Formula, Space group, Case, Method, Remark, Result
WMoN2, Pmm2, -, DFT (PBE), -, mean density of states in a window of roughly ±0.2 eV centred on EF 0.536 states/eV per atom; Voigt–Reuss–Hill shear modulus 135.9 GPa; VRH-averaged elastic modulus E 361.5 GPa
monoclinic NbTa2TiC4, Cm, -3% equibiaxial strain in (010), DFT (PBE), -, mean atomic volume 10.6 A^3/atom
tetragonal YNbO4 (yttrium niobate), I-4m2, -, DFT (PBE), doubtful, effective mass of electrons 0.47 m₀
rhombohedral TiScO3, R-3c, -, HSE06 hybrid DFT, -, total magnetic moment per atom 0.20 Bohr magnetons per atom
trigonal GaLaTe3, P3m1, -, PBE+D3(BJ), -, hole conductivity effective mass (directional harmonic mean) 0.535 m₀; Voigt–Reuss–Hill shear modulus 13.73 GPa; VRH-averaged elastic modulus E 36.02 GPa; elastic stiffness c11 51.51 GPa; elastic stiffness c12 22.66 GPa
trigonal Pb3SiSe, P3m1, -, PET-OMat-S (machine-learned potential), without LO-TO splitting, highest phonon wavenumber at q = 0 (without LO–TO splitting) 212 cm⁻¹
tetragonal Ti2ZrHfO8, P422, -4.5% axial strain along [110] at fixed cross-section, DFT (PBEsol), -, effective mass of electrons 3.07 m₀
monoclinic Zr4Hf4C3N5, Cm, -, vdW-DF-C09, -, formation energy per atom -1.85 eV/atom